orthorhombic Ti2AlSi3 (titanium aluminum silicide) [Amm2, no. 38] by DFT (PBEsol) → density of states within about 0.2 eV of the Fermi level 0.356 states/eV per atom
HfWC (hafnium tungsten carbide), (11-20)-oriented slab, roughly 8 Å in thickness, outermost Hf sites occupied by Ta by vdW-DF-cx → density of states within about 0.2 eV of the Fermi level 0.594 states/eV per atom
hexagonal CoTe (cobalt telluride) [P6_3/mmc, no. 194], (10-10) facet, 13.3 Å thick layer by DFT (PBEsol) → density of states within about 0.2 eV of the Fermi level 0.776 states/eV per atom
delta-HfN(001), 6.8 Å thick layer by DFT (r2SCAN) → density of states within about 0.2 eV of the Fermi level 0.303 states/eV per atom
cubic Ta(001) [Im-3m, no. 229], 6.6 Å thick layer by AM05 → density of states within about 0.2 eV of the Fermi level 1.248 states/eV per atom
1T-Nb2CS2 by PBE+D3(BJ) → density of states within about 0.2 eV of the Fermi level 0.262 states/eV per atom
rhombohedral NbS2 (niobium sulfide) [R-3m, no. 166], isolated sheet, N = 3 layers by DFT (LDA) → density of states within about 0.2 eV of the Fermi level 0.562 states/eV per atom
HfVN2 [P-6m2] by DFT (r2SCAN) → density of states within about 0.2 eV of the Fermi level 0.439 states/eV per atom, mean Fermi velocity 3.268 10⁵ m/s